compound; space group; case; method; remark; E_f [eV per atom]; lab value
trigonal RhAgPtAl5; P3m1; -; MS-PBEl; -; -0.58; -
tetragonal ZnBe4S2Se3; I-4m2; -; SevenNet-l3i5 (machine-learned potential); -; -0.86; -
rhombohedral BiCrF6; R-3; -; PBEsol; -; -2.56; -
SrAg3; R-3m; -; r2SCAN+SOC; -; -0.18; -
LiNbN2; R-3m; -; r2SCAN; -; -0.91; -
WSiO4; Pmm2; Pmm2 order with 40% unlike pairs; vdW-DF; doubtful: it includes the strain energy of another functional's geometry; -2.16; -
monoclinic Pb2LaBiO6; C2/m; -; SOGGA; -; -1.63; -
TaNb3Pd2Si4; Cm; -; HSE06; -; -0.77; -
Ba2AgB2O6; C2/m; -; LAK; doubtful: it includes the strain energy of another functional's geometry; -2.54; -
trigonal TaMoSi2C4; P3m1; P3m1 ordering, 30% unlike pairs; PET-MAD-S 1.6 (machine-learned potential); -; 0.06; -
hexagonal Y3Co2Sn4; P-6; -; AM05; doubtful: it includes the strain energy of another functional's geometry; -0.56; -
tetragonal Fe2Rh5Cu; I4/mmm; -; r2SCAN; -; -0.04; -
BaSbAs2; C2/m; -; WC; doubtful: it includes the strain energy of another functional's geometry; -0.66; -
monoclinic Co6Al5Ga3; Pm; Pm ordering, 42% unlike pairs; r2SCAN+rVV10; doubtful: it includes the strain energy of another functional's geometry; -0.33; -
YPt2Ge2; P4/nmm; -; HSE06; -; -1.02; -
monoclinic Sr2Pt6Si; C2/m; -; HSE06; doubtful: it includes the strain energy of another functional's geometry; -0.82; -
trigonal VWS3Se; P3m1; -; LDA; doubtful: it includes the strain energy of another functional's geometry; -0.89; -
triclinic C10H10AgN2S8; P-1; -; r2SCAN+D3(BJ); -; -0.01; -
monoclinic La3Zn2Hg4; C2/m; -; SevenNet-0 (machine-learned potential); -; -0.46; -
KMgCl3; Pm-3m; -; SCAN+rVV10; -; -2.25; -
orthorhombic ZrNAt; Pmmn; -; vdW-DF2; -; -1.50; -
tetragonal La3SnN2; I4/mmm; -; mBEEF; -; -1.25; -
C4H14I2CoN2O6; P21/c; -; PBEsol; -; -0.69; -
SnSe2; R-3m; -; LDA; -; -0.37; SnSe2 (P-3m1): formation enthalpy = -124.7 kJ/mol (298 K)
orthorhombic magnesium indium oxide (MgIn2O4); Cmce; -; LDA; doubtful: it includes the strain energy of another functional's geometry; -2.06; -
orthorhombic Ti5Al3; Cmmm; -; LDA; doubtful: it includes the strain energy of another functional's geometry; -0.31; -
rhombohedral YIn3AlN5; R3m; -; r2SCAN; -; -0.59; -
tetragonal Ba2CaReO6; -; -; HSE06; doubtful: it includes the strain energy of another functional's geometry; -2.51; -
rhombohedral Si5CSn4; R3m; -; HSE06; doubtful: it includes the strain energy of another functional's geometry; 0.41; -
AgCo2AlTe4; I-42m; -; r2SCAN; "not the ground state; doubtful"; 0.02; -
rhombohedral V2Cr3Fe; R-3m; -; r2SCAN; -; 0.26; -
cubic LiNbIrAl; F-43m; -; PET-OMAD-S (machine-learned potential); -; -0.59; -